Simulation summary

NbWVC$_3$ [Amm2] was studied in HSE06, where its calculated band-gap energy equals 0.00 eV.
Within HSE06, Y$_2$Zn$_2$AsSbO$_2$ [P4mm] (at the lattice parameters of La$_2$Zn$_2$AsSbO$_2$) is found to have a calculated band-gap energy of 0.98 eV.
Within HISS+SOC, BaCaIrAgN [Imma] ((001) plane strained biaxially by +1%) is found to have a calculated band-gap energy of 0.00 eV.
Within HSE06, ScAlCO [P6$_3$mc] (-1.6% uniaxial deformation along [1$\bar{1}$00]) is found to have a calculated band-gap energy of 2.05 eV.